DFT results

At the r2SCAN+rVV10 level, tetragonal (P42/nmc) Hf0.5Zr0.5O2 with S on 1.56% of the anion sites (stress-free, one quasi-random Hf16Zr16O63S cell) shows an effective number of nearest neighbors of Hf of 6.4, a d_mean(Hf), bond length of 2.131 angstrom, an effective number of nearest neighbors of Zr of 6.2, a d_mean(Zr), bond length of 2.140 angstrom, an effective number of nearest neighbors of O of 3.2 and a d_mean(O), bond length of 2.136 angstrom.